alpha-aluminum oxide [R3̄c, No. 167], carbon incorporated on the aluminum sublattice neighboring zinc incorporated on the aluminum sublattice (C_Al–Zn_Al), charge -1, spin 1/2, about C1 symmetry, nucleus: O with 1 C at 1.36 Å, 1 Zn at 2.02 Å and 2 Al at 2.06 to 2.15 Å, 1.36 Å from the atom with the most spin
functional: DD-PBE0 on HSE06 geometries
isotropic hyperfine interaction with the oxygen-17 nucleus: -17.2 MHz
anisotropic ¹⁷O hyperfine coupling constant b (A∥ = a + 2b): -14.4 MHz
¹⁷O quadrupolar coupling constant CQ: -9.23 MHz
∫(ρ↑ − ρ↓) dV over the atom's Voronoi cell: 0.070 electrons

monoclinic ZrO2 [P21/c], Ge on Zr's site next to Nb on Zr's site, charge 0, spin 1/2, about C1 symmetry, nucleus: O with 3 Zr at 2.09 to 2.17 Å, 2.54 Å from the atom with the most spin
functional: r²SCAN on HSE06 geometries
remark: this charge is never the stable one; in a test radical the isotropic part was over 25% off the all-electron value
isotropic hyperfine interaction with the oxygen-17 nucleus: -38.3 MHz
anisotropic ¹⁷O hyperfine coupling constant b (A∥ = a + 2b): -5.56 MHz

monoclinic hafnia, iridium incorporated on the hafnium sublattice (Ir_Hf), charge -2, spin 1/2, about C1 symmetry, nucleus: O with 3 Hf at 2.04 to 2.13 Å, 3.03 Å from the atom with the most spin
functional: r²SCAN on HSE06 geometries
remark: this charge is never the stable one; in a test radical the isotropic part was over 25% off the all-electron value
isotropic hyperfine interaction with the oxygen-17 nucleus: -5.94 MHz
anisotropic ¹⁷O hyperfine coupling constant b (A∥ = a + 2b): -1.41 MHz

HfZrO₄ (HZO) [Pc, No. 7], aluminum incorporated on the zirconium sublattice neighboring hydrogen at an interstitial site (Al_Zr–Hᵢ), polar orthorhombic phase, Hf and Zr in alternate (001) planes, charge +1, spin 1/2, about C1 symmetry, nucleus: O with 2 Zr at 2.09 to 2.21 Å, 1 Hf at 2.19 Å and 1 O at 2.28 Å, 2.28 Å from the atom with the most spin
functional: PBEsol on HSE06 geometries
remark: a lower, rearranged state exists
isotropic hyperfine interaction with the oxygen-17 nucleus: -36.5 MHz
anisotropic ¹⁷O hyperfine coupling constant b (A∥ = a + 2b): -52.3 MHz
¹⁷O quadrupolar coupling constant CQ: -4.35 MHz
∫(ρ↑ − ρ↓) dV over the atom's Voronoi cell: 0.337 electrons